{"compound": "ZnMe2 adsorbed on β-Si3N4(0001) with 6.0 NH2 and 6.0 NH per nm²", "system": "adsorbed as the whole molecule, 0.67 per square nanometre", "method": "ωB97M-V//r2SCAN+rVV10", "remark": "not checked against measurements", "E_ads (negative for stable adsorption) [eV]": -0.61}
{"compound": "H2 adsorbed on Al/Ni-terminated NiAl(110) precovered with 7.5 Al(CH3) per nm²", "system": "0.94 nm² cell", "method": "optB88-vdW//rev-vdW-DF2", "remark": "the same calculation in rev-vdW-DF2 missed its lab check on clean surfaces", "adsorption energy (negative values indicate binding) [eV]": -0.08, "change in adsorption energy relative to the clean surface (positive = weaker binding) [eV]": -0.02}
{"compound": "benzotriazole adsorbed on fluorinated α-Al2O3(0001), with 15.3 bridging F per nm²", "system": "adsorbed as the whole molecule, 0.73 per square nanometre", "method": "RPBE-D3//r2SCAN+rVV10", "remark": "not checked against measurements", "E_ads (negative for stable adsorption) [eV]": -0.49}
{"compound": "tricarbonyl(1,3-cyclohexadiene)ruthenium adsorbed on hydroxylated monoclinic ZrO2(-111), with 4.5 bridging OH per nm²", "system": "coverage 0.75 per nm², intact", "method": "HSE06-D3//r2SCAN+rVV10", "remark": "not checked against measurements", "E_ads (negative for stable adsorption) [eV]": -0.96}
{"compound": "TiCl4 adsorbed on a bare AlN(10-10) slab", "system": "adsorbed as the whole molecule, 1.08 per square nanometre", "method": "RPA@PBEsol//r2SCAN+rVV10", "remark": "not checked against measurements; partly dissociated, with a bond stretched by over 18%", "E_ads (negative for stable adsorption) [eV]": -4.42}
{"compound": "SiH2 on clean Co(0001)", "system": "adsorbed as the whole molecule, 1.19 per square nanometre", "method": "r2SCAN+rVV10", "remark": "this method missed its lab check", "E_ads (negative for stable adsorption) [eV]": -4.09}
{"compound": "SiCl4 on clean Ag(111)", "system": "adsorbed as the whole molecule, 0.87 per square nanometre", "method": "r2SCAN+rVV10", "remark": "this method missed its lab check; at best metastable, as a reacted form is lower in r2SCAN+rVV10", "E_ads (negative for stable adsorption) [eV]": -0.51}
{"compound": "Hf(OiPr)4 adsorbed on bare Mo(110)", "system": "adsorbed as the whole molecule, 0.65 per square nanometre", "method": "vdW-DF2", "remark": "the same calculation in r2SCAN+rVV10 missed its lab check; counts from the monomer, though the vapour can be largely dimers", "E_ads (negative for stable adsorption) [eV]": -2.10}